Calculated properties

Q: What does r2SCAN+rVV10 give for Os(0001) on TaC(001) (rock salt structure)?
A: The W<sub>sep</sub> is 3.82 J/m2, the min(W<sub>sep</sub>, 2γ_metal) is 3.82 J/m2, the Young contact angle θ<sub>Y</sub> is 87.2 ° and the interfacial distance is 2.12 Å.

Q: What does r2SCAN+rVV10 give for cubic VH<sub>2</sub>(111)/tetragonal WSi<sub>2</sub>(110), fit 2?
A: The W<sub>sep</sub> is 2.83 J/m2, the shortest nearest-neighbour distance across the interface is 1.91 Å and the contact potential difference is 0.165 eV.

Q: What does r2SCAN+rVV10 give for hexagonal BeO(11-20)/fergusonite GdNbO<sub>4</sub>(110)?
A: The W<sub>sep</sub> is 1.07 J/m2, the shortest nearest-neighbour distance across the interface is 1.62 Å and the interface dipole is 1.73 eV.

Task: estimate the r2SCAN+rVV10 result for hexagonal BN(0001)/tetragonal CaO<sub>2</sub>(001).
Answer: W<sub>sep</sub> 0.382 J/m2, shortest nearest-neighbour distance across the interface 2.83 Å and interface dipole 0.00471 eV

Task: estimate the r2SCAN+rVV10 result for cubic TaC(100)/orthorhombic AlInN<sub>2</sub>(010) [wurtzite (10-10)] (remark: this method failed a lab check: work of separation).
Answer: W<sub>sep</sub> 1.90 J/m2

Task: estimate the r2SCAN+rVV10 result for orthorhombic Cu<sub>2</sub>GeTe<sub>3</sub>(010)/tetragonal Ba<sub>3</sub>In<sub>2</sub>O<sub>6</sub>(001) (remark: this method failed a lab check: work of separation).
Answer: W<sub>sep</sub> 0.415 J/m2

Q: What does r2SCAN+rVV10 give for Fd-3m SrPd2(100) on Fm-3m Cu(100), fit 3?
A: The W<sub>sep</sub> is 2.46 J/m2, the shortest nearest-neighbour distance across the interface is 2.46 Å and the contact potential difference is -0.678 eV.

Task: estimate the r2SCAN+rVV10 result for P63/mmc Zr(0001) on Fd-3m ZnGa2O4(111) (remark: this method failed a lab check: work of separation).
Answer: W<sub>sep</sub> 4.13 J/m2